{"formula": "GeSiO4", "sg": "I-4, No. 82", "xc": "HSE06, on the structure from r2SCAN", "optical dielectric constant ε∞ calculated with HSE06": 2.31}
{"formula": "Ca6TiO8 (calcium titanium oxide)", "sg": "Fm-3m, No. 225", "xc": "HSE06, on the structure from r2SCAN+rVV10", "optical dielectric constant ε∞ calculated with HSE06": 3.36}
{"formula": "Gd2ZrO5 (gadolinium zirconium oxide)", "sg": "C2/c, No. 15", "xc": "HSE06, on the structure from r2SCAN", "optical dielectric constant ε∞ calculated with HSE06": 4.07}
{"formula": "Na3LiWO5", "sg": "P-1", "xc": "HSE06, on the structure from r2SCAN", "optical dielectric constant ε∞ calculated with HSE06": 3.09}
{"formula": "SrGd2O4 (strontium gadolinium oxide)", "sg": "Pnma, No. 62", "xc": "HSE06, on the structure from r2SCAN", "optical dielectric constant ε∞ calculated with HSE06": 3.86}
{"formula": "Cu4HfTe4", "sg": "I-42m", "xc": "HSE06, on the structure from r2SCAN+rVV10", "optical dielectric constant ε∞ calculated with HSE06": 8.54}
{"formula": "HgP (mercury phosphide)", "sg": "R-3m, No. 166", "xc": "HSE06, on the structure from r2SCANh", "optical dielectric constant ε∞ calculated with HSE06": 22.36}
{"formula": "chalcopyrite ZnGeP2", "sg": "I-42d, No. 122", "xc": "HSE06, on the structure from r2SCAN+rVV10", "optical dielectric constant ε∞ calculated with HSE06": 9.63, "experimental value": "electronic permittivity = 10.07 (chalcopyrite)"}
{"formula": "AlSb", "sg": "F-43m", "xc": "HSE06, on the structure from r2SCAN+rVV10", "optical dielectric constant ε∞ calculated with HSE06": 9.95, "experimental value": "electronic permittivity = 10.24 (zincblende, from refractive index)"}
{"formula": "MgCrO4 (magnesium chromium oxide)", "sg": "Cmcm, No. 63", "xc": "HSE06, on the structure from r2SCAN", "optical dielectric constant ε∞ calculated with HSE06": 3.34}
{"formula": "CaHgO2 (calcium mercury oxide)", "sg": "R-3m, No. 166", "xc": "HSE06, on the structure from r2SCANh", "optical dielectric constant ε∞ calculated with HSE06": 3.66}
{"formula": "Al2V4O9", "sg": "P-3c1", "xc": "HSE06, on the structure from r2SCAN", "optical dielectric constant ε∞ calculated with HSE06": 4.89}
{"formula": "tetragonal CsN3", "xc": "HSE06, on the structure from r2SCAN", "optical dielectric constant ε∞ calculated with HSE06": 2.52}
{"formula": "BaLaF5 (barium lanthanum fluoride)", "sg": "C2/c, No. 15", "xc": "HSE06, on the structure from r2SCAN", "optical dielectric constant ε∞ calculated with HSE06": 2.38}
{"formula": "Cd2Sb2O7", "sg": "Fd-3m", "xc": "HSE06, on the structure from r2SCAN", "optical dielectric constant ε∞ calculated with HSE06": 3.98}